{"compound": "amorphous In-Zn oxide (In:Zn = 1:5)", "system": "Zn atom (bonded to 4 O; 2.71 Å from the defect) at interstitial H (charge -1; as H on metal; nearest metals Zn at 1.7 Å, Zn at 1.8 Å, Zn at 2.2 Å, Zn at 2.7 Å and Zn at 2.7 Å)", "method": "DFT-r2SCAN", "remark": "such values missed their lab check; a learned potential made the glass; usually not the lowest form at this charge", "⁶⁷Zn quadrupole coupling constant (C_Q) [MHz]": 21.2, "quadrupolar asymmetry": 0.79}